Task: estimate the HISS result for a (010) slab of Ba₃Ge₄ [Immm, no. 71] (7.5 Å thick).
Answer: theoretical band gap 0.00 eV

Q: What does hybrid DFT (HSE06) give for a (110) slab of BaCa₄Zn [P4/mmm, no. 123] (8.1 Å thick)?
A: The theoretical band gap is 0.00 eV.

Task: estimate the hybrid DFT (HSE06) result for a (101̄0) slab of Hg₂NbF₆ [P3̄1m, no. 162] (17.3 Å thick).
Answer: theoretical band gap 0.00 eV

Q: What does DFT (r2SCAN) give for a (001) surface slab of DyTiGe (around 8 angstroms thick, outermost dysprosium swapped out for scandium)?
A: The theoretical band gap is 0.00 eV.

Task: estimate the revTPSS result for a (010) slab of lead(II) sulfite [P2₁/m, no. 11] (10.6 Å thick).
Answer: theoretical band gap 3.26 eV

Task: estimate the MS-B86bl result for a (112̄0) slab of InAl₃As₂Sb₂ [P3m1, no. 156] (4.2 Å thick).
Answer: theoretical band gap 1.82 eV

Q: What does hybrid DFT (HSE06) give for a (101̄0) slab of Sc₃Rh₄Cu [R3̄m, no. 166] (5.1 Å thick)?
A: The theoretical band gap is 0.00 eV.

Task: estimate the hybrid DFT (HSE06) result for Ti₆Al₂PN [C2/m, no. 12].
Answer: theoretical band gap 0.00 eV

Task: estimate the DFT (PBEsol) result for a (001) slab of CaIrGa₄ [Pmma, no. 51] (20.7 Å thick).
Answer: theoretical band gap 0.00 eV

Q: What does DFT (r2SCAN) give for CuAuIn4 [I422]?
A: The theoretical band gap is 0.00 eV.

Q: What does DFT (PBEsol) give for a (110) slab of strontium hexafluorogermanate [Fm3̄m, no. 225] (5.9 Å thick)?
A: The theoretical band gap is 5.53 eV.

Task: estimate the BEEF-vdW result for AgHgSI [Pmma, no. 51].
Answer: theoretical band gap 1.18 eV

Task: estimate the HSE03+SOC result for a (11-20) film of Co2NiSi3 (about 8 Å thick ({110} on the underlying cubic axes), with Ir for the outermost Co).
Answer: theoretical band gap 0.00 eV

Task: estimate the PBEsol+SOC result for a (110) surface slab of Ir₂Co₂NiAl₅ (film thickness ca. 8 Å, Miller indices {101} in the underlying tetragonal lattice, Ag substitution at the outermost Al positions).
Answer: theoretical band gap 0.00 eV

Q: What does hybrid DFT (HSE06) give for a (110) slab of Ta₃Mo₂ [I4/mmm, no. 139] (9.1 Å thick)?
A: The theoretical band gap is 0.00 eV.

Task: estimate the SOGGA result for a (010) slab of La₂PdNiCu [P2₁/m, no. 11] (8.3 Å thick).
Answer: theoretical band gap 0.00 eV